Hg substituting for Al (site 1 of 3) in ScAl2N3 (space group P-6m2) (1 in 12) was studied in HSE06 hybrid DFT, where its calculated widest gap near the Fermi level equals 1.863 eV, its calculated gap between filled and empty levels equals 1.046 eV, its net spin moment of the cell equals 1 μB and its largest spin moment on one atom equals 0.197 μB.
C at the N position (site 3 of 4) in monoclinic Ga$_3$N$_2$P (space group Cm, #8) (1-in-12 replacement) was studied in HSE06 hybrid DFT, where its calculated widest gap near the Fermi level equals 0.732 eV and its calculated gap between filled and empty levels equals 0.000 eV.
Within HSE06 hybrid DFT, Se substituting for Sn in Cu2ZnSnS4 (space group I-4) (1 in 5) is found to have a calculated widest gap near the Fermi level of 1.554 eV and a calculated gap between filled and empty levels of 1.554 eV.
Within r²SCAN+rVV10, neutral Cs on the Rb site in trigonal CsRbPtC$_2$ (space group P3m1, #156) (30-site supercell) is found to have a calculated widest gap near the Fermi level of 1.360 eV and a calculated gap between filled and empty levels of 1.360 eV.
orthorhombic B$_5$P$_2$AsSb$_2$ (space group Imm2, #44) was studied in r2SCAN meta-GGA, where its calculated widest gap near the Fermi level equals 0.629 eV and its calculated gap between filled and empty levels equals 0.629 eV.
Within HSE06 hybrid DFT, S at the Br position in tetragonal KHBr$_2$ (space group I4/mcm, #140) (1-in-16 replacement) is found to have a calculated widest gap near the Fermi level of 3.611 eV, a calculated gap between filled and empty levels of 1.379 eV, a net spin moment of the cell of 1 μB and a largest spin moment on one atom of 0.176 μB.
monoclinic ZnIn$_2$GeO$_6$ (space group C2/m, #12) was studied in OFR2, where its calculated widest gap near the Fermi level equals 0.719 eV and its calculated gap between filled and empty levels equals 0.719 eV.
Neutral interstitial Ba in trigonal BaRuSbO$_6$ (space group P312, #149) (27-site supercell) was studied in BLYP, where its calculated widest gap near the Fermi level equals 1.217 eV and its calculated gap between filled and empty levels equals 0.000 eV.